crystal, symmetry, system, method, remark, result, expt.
Ni2Cu2InBi, P-6m2, -, PET-OMat-S (machine-learned potential), -, volume 15.7 Å³ per atom, -
NiO, R3m, -, r²SCAN, -, magnetic moment 1.00 μB per atom, -
HfCr2C2, R-3m, -, MACE-MPA-0 (machine-learned potential), -, lowest optical phonon at the zone centre (negative if imaginary) 153.7 cm⁻¹, -
TaNbZn4Tl2, P4/mmm, +0.5% biaxial strain parallel to (110), r²SCAN, -, strain normal to the (110) plane -0.342 %, -
V3Mo5, Im-3m, -, SevenNet-l3i5 (machine-learned potential), -, bulk modulus 244 GPa, -
TiV2CrN4, Imma, Imma order with 46% unlike pairs, GGA-PBEsol, -, density 6.169 g/cm³; mean distance to the nearest neighbour 2.048 Å; lattice constant a 5.795 Å; lattice constant b 5.823 Å; lattice constant c 8.225 Å, -
HgSiS, P3m1, -, v2-sregTM, -, median energy of the optical transitions 2.010 eV, -
Mg3MnO4, Pmmm, -, HSE, -, calculated band gap 3.88 eV, -
AgSbF4, Pmn2_1, -, PET-MAD-S 1.6 (machine-learned potential), doubtful: it relaxed to a cell whose proportions differ from the given one's by over 8%; without LO-TO splitting, highest zone-center phonon 529 cm⁻¹, -
Ru4SiGe, Pmn2_1, -, HSE, -, formation energy -0.35 eV per atom, -
In3PAsSb, Pm, -1.2% strain applied along the [100] axis, GGA-PBEsol, -, reflectance at 589 nm 40.56 %; refractive index at 589 nm 3.890; refractive index at 193 nm 0.869; extinction coefficient at 193 nm 2.230, -
Mo3C2, P4/mbm, -, DFT-LDA, doubtful: it includes the strain energy of another functional's geometry, formation energy 0.20 eV per atom, Mo3C2 (phase not stated): formation enthalpy = -64 kJ/mol
CoNi2Sn3, P-3m1, -, RPA@r2SCAN, -, formation energy 0.05 eV per atom, -
GaAlPAs, Pmm2, -, GGA-PBEsol, -, longest distance from As to its first shell of neighbours 2.438 Å, -
InSH, Pm, -, HSE06+D3, -, lattice constant a 3.869 Å; lattice constant b 10.46 Å; lattice constant c 3.869 Å; density 3.621 g/cm³; mean distance to the nearest neighbour 1.925 Å; β of the conventional cell 120.0 °, -
Cr7Sn, Pm-3, -, MACE-MPA-0 (machine-learned potential), -, volume 12.6 Å³ per atom, -
MgHg2Hf3Ti3Ag3, Cmm2, +0.5% strain applied along the [010] axis, optPBE-vdW, -, density of states within about 0.4 eV of the Fermi level 0.667 states/eV per atom, -
Al8P5Sb3, Amm2, -, HSE, -, volume 23.5 Å³ per atom, -
W4Mn3, R-3m, in the unit cell of W4Mo3, r²SCAN, -, density of states within about 0.2 eV of the Fermi level 0.804 states/eV per atom; spin polarisation near the Fermi level -12.65 %; largest spin moment on one atom 3.747 μB, -
La3FeIn, Pm-3m, -, PBEsol+U, -, volume 27.8 Å³ per atom, -
Nb3Mo5, P4/mmm, -, PET-OMAD-S (machine-learned potential), -, bulk modulus 218 GPa, -
InBrI2, P-1, at a pressure of 4 GPa, r2SCAN+D3(BJ), -, volume 32.1 Å³ per atom, -
BaIrGa2, Cmmm, -, GGA-PBEsol, -, formation energy -0.40 eV per atom, -
ZrRuCoGa, F-43m, -, r2SCAN-L, -, density of states within about 0.2 eV of the Fermi level 0.131 states/eV per atom, -